Simulation summary

crystal & space group & method & atomic volume [Å3/atom] \\
\hline
NPtTi$_3$ & Pm$\bar{3}$m & r2SCAN & 14 \\
BaSb$_2$Sn$_4$ & R$\bar{3}$m & r2SCAN+rVV10 & 32 \\
Cl$_4$Fr$_2$I$_2$Pd & I4/mmm & r2SCAN+rVV10 & 33 \\
CoFe$_7$ & Im$\bar{3}$m & r2SCAN & 12 \\
S$_8$Ti$_4$V & R$\bar{3}$m & r2SCAN & 18 \\
PdRh$_3$Ti$_4$ & Pmma & r2SCAN & 15 \\
S$_8$TaZr$_3$ & R$\bar{3}$m & r2SCAN+rVV10 & 22 \\
Lu$_4$O$_{12}$Zr$_3$ & P$\bar{1}$ & r2SCAN & 13 \\
Ca3Pt7Si2 & R-3m & r2SCAN & 18 \\
Mg$_2$Ni$_5$P$_3$ & Cmc2$_1$ & r2SCAN & 13 \\
ZrOF2 & Pnna & r2SCAN & 18 \\
BaF$_8$K$_2$Np & I$\bar{4}$m2 & r2SCAN & 18 \\